{"compound": "HfC", "space_group": "#225", "system": "migration of the hydrogen interstitial, H surrounded by 4 C and 4 Hf at the rate-determining saddle point for three-dimensional diffusion", "method": "r2SCAN", "energy ħω of the lower of the two H modes transverse to the diffusion path (frozen lattice) [meV]": 148, "higher vibrational energy ħω of H perpendicular to the migration path (host atoms fixed) [meV]": 148}
{"compound": "amorphous mixed oxide of indium, gallium and zinc in the atomic proportions 3:2:1", "system": "O atom (bonded to 1 In and 2 Ga; 2.68 Å from the defect) at an O vacancy (charge 0; the missing O was bonded to 3 In and 1 Ga; nearest metals In at 1.4 Å, Ga at 2.1 Å, In at 2.3 Å, In at 2.6 Å and Zn at 3.3 Å)", "method": "r2SCAN", "remark": "such values missed their lab check; a learned potential made the glass; it may ionize in a larger cell; the sign means little, as η is near 1", "electric quadrupole coupling constant C_Q of the O-17 nucleus [MHz]": -5.13, "quadrupolar asymmetry parameter η_Q": 0.97}